First-principles data

compound & case & theory & result \\
\hline
gas-phase silylation reaction CrO$_{2}$Cl$_{2}$ + SiH$_{4}$ → CrO$_{2}$(SiH$_{3}$)Cl + HCl & - & ωB97X-D3(BJ) & length of the reacting Cr–Cl bond in the first reactant 2.11 Å; MBO of the reacting Cr–Cl bond in reactant 1 1.05; net charge on the Cr atom in reactant 1 by Hirshfeld partitioning 0.70 e; bond distance d(H–Si) (reactant 2, reacting bond) 1.48 Å; H–Si Mayer bond order in the second reactant (reacting bond) 0.96 \\
gaseous CrCl & name: chromium monochloride & ωB97X-D3(BJ) & Cr–Cl distance 2.216 Å \\
saddle point for the gas-phase CrO$_{2}$Cl$_{2}$ + SiH$_{4}$ → CrO$_{2}$(SiH$_{3}$)Cl + HCl silylation reaction & reaction path with 2S+1 = 1 & ωB97X-D3(BJ) & r_Cr–Cl (breaking bond) 2.34 Å; Cr-Cl Mayer bond order (breaking bond) 0.69; r_H–Si (breaking bond) 1.89 Å; H-Si Mayer bond order (breaking bond) 0.19; forming Cr–Si bond length 2.65 Å; Mayer bond order of the developing chromium–silicon bond 0.59 \\